Calculated properties

Q: What does DFT-r2SCAN give for Sc2AgAl2 (space group P4/mbm)?
A: The lightness (L*) is 77, the CIELAB a* is -4, the b* (CIELAB color) is 0.00 and the C* value in CIELAB color space is 4.

Q: What does DFT-r2SCAN give for LaSeS (space group P4/nmm)?
A: The lightness (L*) is 62, the CIELAB a* is 28, the b* (CIELAB color) is 26 and the C* value in CIELAB color space is 38.

Task: estimate the DFT-r2SCAN result for CaAu9Bi2 (space group P63/mmc).
Answer: lightness (L*) 79, CIELAB a* 0.00, b* (CIELAB color) 4 and C* value in CIELAB color space 4

Task: estimate the DFT-r2SCAN result for MgTi2Ta (space group P4/mmm).
Answer: lightness (L*) 79, CIELAB a* 2, b* (CIELAB color) 6 and C* value in CIELAB color space 6

Task: estimate the r2SCAN+rVV10 result for La3SbN (space group P4/mbm).
Answer: lightness (L*) 56, CIELAB a* 31, b* (CIELAB color) -10 and C* value in CIELAB color space 32

Task: estimate the DFT-r2SCAN result for Sr2MgAu7 (space group P-4m2).
Answer: lightness (L*) 79, CIELAB a* 2, b* (CIELAB color) 12 and C* value in CIELAB color space 12

Q: What does DFT-r2SCAN give for YMgPdIn (space group F-43m)?
A: The lightness (L*) is 66, the CIELAB a* is 16, the b* (CIELAB color) is -4 and the C* value in CIELAB color space is 17.

Q: What does DFT-r2SCAN give for Sr3Ag2 (space group P4/mbm)?
A: The lightness (L*) is 83, the CIELAB a* is 0.00, the b* (CIELAB color) is 1 and the C* value in CIELAB color space is 1.